DFT (r2SCAN) gives orthorhombic SrY<sub>5</sub> [Amm2] a resistivity times mean free path along worst axis of 57.4 ×10⁻¹⁶ Ω m² and a spin polarisation of current of -6 %.
r²SCAN+rVV10 predicts that CaHfSb2 [R3m] has a resistivity times mean free path along worst axis of 47.4 ×10⁻¹⁶ Ω m².
DFT (r2SCAN) gives Ba2Ag5Zn5 [Amm2] a resistivity times mean free path along worst axis of 25.2 ×10⁻¹⁶ Ω m².
DFT (r2SCAN) gives orthorhombic Fe<sub>2</sub>Pd<sub>6</sub>Zn [Fmmm] a resistivity times mean free path along worst axis of 28.7 ×10⁻¹⁶ Ω m².
DFT (r2SCAN) gives tetragonal Al<sub>2</sub>LaPtRh [P4/nmm] a resistivity times mean free path along worst axis of 31.2 ×10⁻¹⁶ Ω m².
DFT (r2SCAN) gives YHf2P3 [Immm] a resistivity times mean free path along worst axis of 16.7 ×10⁻¹⁶ Ω m².
DFT (r2SCAN) gives hexagonal AsNiPd [P-62m] a resistivity times mean free path along worst axis of 13.3 ×10⁻¹⁶ Ω m².
DFT (r2SCAN) predicts that Y2ScZr [P4mm] has a resistivity times mean free path along worst axis of 27.6 ×10⁻¹⁶ Ω m².
DFT (r2SCAN) predicts that orthorhombic Au<sub>5</sub>Ba<sub>6</sub> [Immm] has a resistivity times mean free path along worst axis of 24.7 ×10⁻¹⁶ Ω m².
DFT (r2SCAN) predicts that hexagonal Cd<sub>2</sub>Sm [P6/mmm] has a resistivity times mean free path along worst axis of 17.2 ×10⁻¹⁶ Ω m² and a spin polarisation of current of 9 %.
DFT (r2SCAN) gives tetragonal Ag<sub>3</sub>AuGa<sub>4</sub>La<sub>2</sub> [P-4m2] a resistivity times mean free path along worst axis of 18.1 ×10⁻¹⁶ Ω m².
DFT (r2SCAN) predicts that V4FeNi15 [P4/mmm] has a resistivity times mean free path along worst axis of 49.5 ×10⁻¹⁶ Ω m² and a spin polarisation of current of 26 %.